Crystal  Space group  Method  Bulk modulus [GPa]
Cs2Ge4Li2O15Ta2  R32, no. 155  r²SCAN  63